HSEsol run on NaAgBr4 (P2_1/c) finished: calculated band-gap energy = 1.37 eV
hybrid DFT (HSE06) run on CaBi2F8 (I4/mmm) finished: calculated band-gap energy = 5.13 eV